Computed values

Al0.75In0.25N/Ga0.75Al0.25N heterojunction grown on GaN(0001) by HSE06 with spin–orbit coupling (remark: this method failed a lab check: barrier for holes) => valence band offset Ev(In0.25Al0.75N) − Ev(Al0.25Ga0.75N) -0.0690 eV
Ga0.375Al0.625N/GaN heterojunction grown on GaN(0001) by HSE06 with spin–orbit coupling (remark: this method failed a lab check: barrier for holes) => valence band offset Ev(Al0.625Ga0.375N) − Ev(GaN) -0.362 eV